Simulation summary

Mg3ZnCd2Te6 (Cm, No. 8)
functional: PBEsol+D3(BJ)
theoretical band gap: 1.31 eV

Al2NP (P3m1, No. 156), (11-20) surface plane, 6.9 Å film
functional: GGA-PBEsol
electron affinity: 3.82 eV

Sr2ZrSnO6 (P4/mmm)
functional: rigid-ion Morse (force field)
shear modulus (Hill average): 96.28 GPa
Young's modulus (Hill average): 242.4 GPa
elastic constant C11: 289.3 GPa
elastic constant C12: 129.7 GPa
elastic constant C13: 79.91 GPa
elastic constant C33: 348.8 GPa

Li4OI2, neutral V_Li defect (9-fold site) in a sheet, 28-atom cell
functional: LDA
remark: doubtful: the moment doesn't fit the electron count, so bands are partly filled on this k-mesh
net spin moment of the cell: 0.611 μB
largest spin moment on one atom: 0.172 μB

SnSiGe2 (R3m, No. 160), neutral V_Sn defect, 28-atom cell, from the pure elements
functional: LDA
remark: doubtful: it includes the strain energy of another functional's geometry
formation energy: 2.54 eV

Na2BiNbO6 (R3), neutral Na vacancy (site 1 of 2), 30-atom cell
functional: LAK
net spin moment of the cell: 0.999 μB
largest spin moment on one atom: 0.097 μB

Ga2Al2N3As (P3m1, No. 156), neutral V_Ga defect (next to 4 N), 32-atom cell, from the pure elements
functional: PET-MAD-S 1.6 (machine-learned potential)
formation energy: 2.53 eV

rutile-type ZrO2 (P42/mnm), under +1% of biaxial strain in the (001) plane
functional: HSE06
theoretical widest gap near the Fermi level: 5.163 eV
theoretical gap between filled and empty levels: 5.163 eV
measured: unstrained ZrO2 (phase not stated): band gap 5.8 eV (indirect)

B2Te5 (I4/m)
functional: HSE06
theoretical band gap: 1.31 eV

GaAlPAs (R3m, No. 160), neutral P_i defect, 28-atom cell
functional: LDA
remark: doubtful: the moment doesn't fit the electron count, so bands are partly filled on this k-mesh
net spin moment of the cell: 0.740 μB
largest spin moment on one atom: 0.297 μB

AuAlSb4O12 (P2/m, No. 10), neutral Al_Sb defect (site 1 of 2), 36-atom cell
functional: GGA-PBE
mean outward shift of the defect site's first shell of neighbours: -0.043 Å
largest shift of a host atom: 0.518 Å

Ga2Al2P3Cl3 (C2, No. 5), (1 0 0) surface plane, 20.5 Å film
functional: HSE06@PBE
electron affinity: 4.09 eV